Formula	Symmetry	Case	Theory	Remark	Result
MgCdTe2	I-42d, #122	dysprosium-on-cadmium substitution	r2SCAN+rVV10 with HSE06 band edges	4f levels left out	(+/−) defect level above the top of the valence band 2.25 eV; (+/−) defect level below the bottom of the conduction band 0.20 eV
MgHgO2	R-3m	O vacancy	HSE06	further charges may be stable	(+/0) defect level above the top of the valence band 1.41 eV; donor ionization energy (+/0) 1.80 eV